Calculated properties

rev-vdW-DF2 predicts that SiCl4 adsorbed on Si-terminated MnP-type RhSi(011) (axes b < a < c) precovered with 7.6 Cl per nm² (1.58 nm² cell) has an intramolecular Cl–Si bond length of the adsorbed species of 2.04 Å.
rev-vdW-DF2 gives SiH2Cl2 on Si-terminated Mo3Si(110) with 5.9 I atoms per nm² preadsorbed (supercell area of 1.35 nm²) (remark: an adsorbed state may be short-lived) an intramolecular Cl–Si bond length of the adsorbed species of 2.06 Å and an intramolecular Si–H bond length of the adsorbed species of 1.48 Å.